Computed values

Formula; Symmetry; Theory; Electrons per atom (filled shells, Cl 3p); Band centre from the valence band top (filled shells, Cl 3p) [eV]
CsCuMnCl5; C2/c; r²SCAN+U+rVV10; 5.6; -2.43